Calculated properties

When Tl2CeTmSe4 (P2/m) is calculated with DFT-HSE06 (remark: 4f levels left out), the calculated VBM–CBM gap is 1.77 eV.